Calculated properties

Q: What does transition-state theory on PBEsol with r2SCAN+rVV10's prefactor give for the isolated Mo adatom on Al(111) at an A step (square microfacet) (remark: the same calculation in r2SCAN+rVV10 missed its lab check on barriers; a lower site may have been missed; the adatom is metastable, as it's lower once it enters or rearranges the surface)?
A: The terrace hopping rate per path at 25 °C is 1e+08 s⁻¹, the terrace hopping rate per path at 100 °C is 8.6e+08 s⁻¹, the terrace hopping rate per path at 250 °C is 9.5e+09 s⁻¹ and the terrace hopping rate per path at 400 °C is 3.6e+10 s⁻¹.